At the r2SCAN ΔSCF on r2SCAN+rVV10 geometries level, a surface Ni atom (bonded to 9 Ni, and to O and C of the adsorbate; 0.1 Å above the adsorbate-free surface's top heavy atom) beside the adsorbed product of the step CoCp(CO)2 → Co(C5H5)(CO)* + CO* on bare Ni(111) (coverage 1.20 per nm²) (remark: its lab check passed, but had no case like this; the product may have lower forms; about the mean of a spin-split line) shows a XPS chemical shift of Ni 2p3/2 from the substrate component of -0.08 eV, an initial-state contribution to the substrate-referenced nickel 2p3/2 binding-energy shift of -0.11 eV and a relaxation contribution to the Ni 2p3/2 chemical shift with respect to the substrate peak of 0.03 eV.
According to PBEsol ΔSCF on r2SCAN+rVV10 geometries, a surface Ni atom (bonded to 5 Si, and to F of the adsorbate; 0.3 Å above the adsorbate-free surface's top heavy atom) beside intact adsorbed TaF5 on bare NiSi(010), in the setting Pnma, whose b is the shortest axis (coverage 0.89 per nm²) (remark: its lab check passed, but had no case like this; the thin slab distorts; the surface is metastable, as it has a lower form; partly dissociated, with a bond stretched by over 18%; at best metastable, as a reacted form is lower) has a XPS chemical shift of Ni 2p3/2 from the substrate component of -0.97 eV.